Simulation summary

The reaction SiH2Cl2(g) → SiH2Cl* + Cl* (dissociative adsorption) at two bonded surface atoms (bare Ge and bare Ge) on Si(110) with H termination away from the reaction site (1.25 nm² surface cell) was studied in RPBE//r²SCAN+rVV10 (remark: not checked against measurements), where its E_ads before reaction (negative = bound) equals 0.22 eV and its energy of the product relative to the separated reactants equals -0.59 eV. the gas-phase ion-pair formation e⁻ + RuHF → RuH⁺ + F⁻ + e⁻ was studied in CCSD(T)//ωB97X-D3(BJ) (remark: not checked against measurements; a ground state's spin is unsure), where its thermochemical threshold Eth(0 K) equals 9.31 eV. the reaction WO(OH)* → WO2* + H* on W(110) was studied in optB88-vdW//rev-vdW-DF2 (remark: this method puts whole depositions too far uphill), where its energy of reaction with all species adsorbed separately equals -0.73 eV. aqueous [SnCl2(OH)3(H2O)]⁻ (octahedral, singlet) was studied in ωB97M-V/SMD//B3LYP-D4 with 12 explicit outer waters, where its total IAO charge on the outer water molecules equals -0.16 e.